Simulation summary

Within TASK, N_O defect near the interface between amorphous Al2O3 and the amorphous InGa3Zn2O8 beneath it (0.2 Å into the amorphous InGa3Zn2O8 from interface 1) (remark: one site in one model; the same calculation in HSE06 missed its lab check) is found to have a transition level above valence band of amorphous InGa3Zn2O8 (0/-1) of 1.39 eV.
Within LAK with a full core hole on r2SCAN geometries, an O atom (of a hydroxyl; neighbours Ga at 1.88 Å (which has 4 O), Zn at 2.07 Å (5 O), Zn at 2.27 Å (5 O); H at 1.001 Å; 1.0 Å from the defect) at interstitial H (charge +1; as a hydroxyl; nearest metals Ga at 2.2 Å, Zn at 2.4 Å, Zn at 2.5 Å, Zn at 2.6 Å and Ga at 2.7 Å) in a-Ga-Zn-O (cation ratio Ga:Zn = 1:1) (1 eV broadening, energy scale calibrated to ZnO's measured peak) (remark: such values missed their lab check; a learned potential made the glass) is found to have an onset of the O K-edge absorption (where the cross-section reaches 0.25 Mb) of 534.11 eV, a centroid of the O K-edge absorption (over 528 to 548 eV) of 539.46 eV and a peak energy of the O K-edge absorption (the only peak) of 537.7 eV.
Within rev-vdW-DF2, the reaction NiCp(NO)* → Ni(Cp)* + NO* on Ni/Si-terminated NiSi(111) precovered with 5.2 CH3 per nm² (1.16 nm² cell) (remark: the layer rearranges into a higher form than its reference, and a lower one may exist) is found to have a Ni-N distance in the transition state (breaking bond) of 2.77 Å, a magnitude of the transition state's imaginary frequency (rigid slab) of 41 cm-1, a net Bader charge on the adsorbate in the transition state of -2.24 e and a zero-point correction to the forward barrier of -0.01 eV.
An In atom (bonded to 6 O; 2.95 Å from the defect) at interstitial H (charge +1; as a hydroxyl; nearest metals Ga at 2.3 Å, In at 2.4 Å, In at 2.6 Å, Ga at 2.7 Å and In at 2.9 Å) in amorphous In-Ga oxide (In:Ga = 1:2) was studied in DFT-r2SCAN (remark: such values missed their lab check, which had only other elements; a learned potential made the glass), where its quadrupole coupling C_Q of ¹¹⁵In equals 215 MHz and its field-gradient asymmetry η equals 0.33.
The band of the antisymmetric deformation of CH3 bonded to Al (2 modes per cell) at the reacting site after the step AlHMe2 → AlMe2* + H* on bare molybdenum (110) substrate (1.1 nm² cell) was studied in r2SCAN+rVV10 (remark: such values missed their lab check in r2SCAN+rVV10; the product may have lower forms), where its harmonic wavenumber (intensity-weighted mean) equals 1427 cm-1 and its harmonic wavenumber with D in place of H equals 1033 cm-1.
The band of the O-H stretch of weakly hydrogen-bonded OH bonded to Hf (one mode per cell) at the reacting site after the step O-H* + RuCp2 → O-Ru(C5H5)* + CpH on hydroxylated monoclinic HfO2(-111) slab carrying 2.3 bridging and 2.3 terminal OH groups per square nanometer (1.3 nm² cell) was studied in r2SCAN+rVV10 (remark: such values missed their lab check in r2SCAN+rVV10; the product may have lower forms; rough for a hydrogen-bonded group), where its anharmonic wavenumber (Morse estimate) equals 3582 cm-1.
A vanadium atom occupying an aluminum lattice site in wurtzite AlN (charge 0, spin 1, about C3v symmetry, nucleus: Al with 4 N at 1.88 to 1.90 Å, 3.12 Å from the atom with the most spin, mean of 3 alike) was studied in DD-PBE0 on HSE06 geometries (remark: the isotropic part lacks core polarization), where its isotropic ²⁷Al hyperfine coupling a equals 4.16 MHz and its axial ²⁷Al hyperfine coupling b (A∥ = a + 2b) equals 0.61 MHz.
Within HSE06 ΔSCF on r2SCAN+rVV10 geometries, an In atom (in C10H14InO4; bonded to 4 O, and to 2 O of the surface) of the adsorbed product of the step O-H* + In(acac)3 → O-In(acac)2* + Hacac on hydroxyl-covered wurtzite-type ZnO(0001) bearing 5.6 bridge-bonded OH groups per square nanometer (coverage 0.92 per nm²) (remark: not checked against measurements; the slab has an unscreened polarization field; the product may have lower forms) is found to have a core-level In 3d5/2 binding-energy shift (relative to In bonded to 6 O in gaseous In(acac)3) of -1.99 eV.
Within DFT-r2SCAN, TaC (Fm-3m) (in shear on (110) along [1-10], other stresses relaxed) is found to have a distance between the Ta-C neighbours that the load stretches most (at 0% shear strain) of 2.231 Å, a distance between the Ta-C neighbours that the load stretches most (at 1.4% shear strain) of 2.247 Å, a distance between the Ta-C neighbours that the load stretches most (at 3.5% shear strain) of 2.273 Å and a distance between the Ta-C neighbours that the load stretches most (at 7% shear strain) of 2.320 Å.
Within RPBE//rev-vdW-DF2, the surface step Si3H8* → SiH3SiH2* + SiH3* on Si-terminated tetragonal MoSi2(112) with a preadsorbed Cl coverage of 8.1 nm⁻² (1.24 nm² cell) (remark: the surface itself rearranges; the layer rearranges into a higher form than its reference, and a lower one may exist; the layer has a lower arrangement that the search missed; may include a further rebuilding of the surface; DFT didn't follow the whole path) is found to have a reverse activation barrier from the separately adsorbed products of 2.19 eV.
the gas-phase dissociation CoCp(SMe2) → CoCp + Me2S was studied in ωB97M-V//ωB97X-D3(BJ) (remark: not checked against measurements), where its bond dissociation energy at 0 K equals 1.35 eV.
Within rev-vdW-DF2, the band of the bend of OH bonded to Si (the lower in wavenumber of 2 such; one mode per cell) at the reacting site after the step O-HfCl3* + NH3 → O-HfCl2(NH2)* + HCl (earlier: HfCl4 binds at O-H and loses Cl as HCl) on α-cristobalite SiO2(101) slab bearing 4.9 single silanols (≡Si-OH) per square nanometer of surface (1.6 nm² cell) (remark: not checked against measurements; the product may have lower forms) is found to have an infrared intensity (per cell, field normal to the surface) of 97 km/mol.
Sr_Li in ferroelectric LiNbO3 (R3c) was studied in DFT-HSE06 (remark: this method missed its lab check on levels), where its emission width at 300 K (hole capture at charge 0) equals 0.43 eV.
Within LAK on r2SCAN geometries, a Zn atom (bonded to 4 O; 3.54 Å from the defect) at an O vacancy (charge +2; the missing O was bonded to 2 Ga and 1 Zn; nearest metals Ga at 2.3 Å, Zn at 2.3 Å, Ga at 2.4 Å, Ga at 3.1 Å and Ga at 3.4 Å) in a-Ga-Zn-O (cation ratio Ga:Zn = 2:1) (remark: such values missed their lab check; a learned potential made the glass) is found to have a quadrupole coupling C_Q of ⁶⁷Zn of -22.3 MHz.
Within r2SCAN ΔSCF on r2SCAN+rVV10 geometries, a surface O atom (bonded to 2 Ga, and to Al of the adsorbate; 0.4 Å above the adsorbate-free surface's top heavy atom) beside reacted AlCl3 (split into AlCl2 (on Ga and O) and Cl (on Ga)) on clean β-Ga2O3(010) slab (coverage 0.73 per nm²) (remark: its lab check passed, but had no case like this; the surface is metastable, as it has a lower form; other products may be lower) is found to have a core-level O 1s binding energy (from the vacuum level of the adsorbate-free surface, calibrated to one measured line) of 537.90 eV, a core-level O 1s binding-energy shift (relative to the substrate's own line) of 1.56 eV, an initial-state part of the O 1s shift (relative to the substrate's own line) of 1.42 eV and a final-state (screening) part of the O 1s shift (relative to the substrate's own line) of 0.14 eV.
Within DFT-r2SCAN, an O atom (bonded to 3 In and 1 Ga; 2.89 Å from the defect) at an O vacancy holding one H (charge -1; as H on metal; the missing O was bonded to 4 In; nearest metals In at 2.1 Å, In at 2.2 Å, In at 2.3 Å, In at 2.4 Å and Ga at 2.7 Å) in a-In-Ga-O (cation ratio In:Ga = 2:1) (remark: not checked against measurements; a learned potential made the glass; it may ionize in a larger cell; metals trap two of the electrons, and in HSE06 such forms are almost never as stable as charge +1; without the cell's charged background, about 0.2 eV higher per unit of positive charge; with the core hole its sign may differ) is found to have an initial-state O 1s binding-energy shift (relative to its element's mean in the defect-free film) of -0.16 eV and an initial-state O 1s binding-energy shift (relative to the same atom without the defect) of 0.05 eV.